Simulation summary

In the lab, Sm2O3 (cubic, Ia-3) shows a band gap of 5.0 eV. Calculations on the samarium oxide Sm2O3 [Cmc2_1, #36] with HSE06 (remark: 4f levels left out) yield a calculated band gap of 4.6 eV.
Calculations on AcBO3 [P2_1/m, #11] with r2SCAN yield a formation energy of -3.4 eV per atom.
Calculations on CdBe2SiSe5 [P1, #1] with r2SCAN yield a formation energy of -0.7 eV per atom.
With r2SCAN+rVV10, we obtain for the lead thorium selenide PbThSe3 [Pnma, #62] a volume of 28 Å³ per atom.